Calculated properties

According to DFT (r2SCAN), Hf6ZnSb2 (P-62m, #189) has a formation energy of -0.48 eV per atom.